DFT (r2SCAN) gives fluorine interstitial at the coincident-site interface joining RuAl(110) to the O-terminated α-quartz-type SiO2(0001) face (ground-state interstitial site, one solute per 1.26 nm² of interface, 10:6 surface-cell match, rotation angle 0°, SiO2 under 1.1% and -1% in-plane strain) (remark: not checked against measurements; an idealized interface, with no sites tried inside the SiO2; the partner has distorted; may not be fully relaxed; the host has moments that may be an artifact; the interface was relaxed in a higher electronic state) a segregation energy relative to an interstitial site in bulk RuAl (negative = favourable) of -5.14 eV.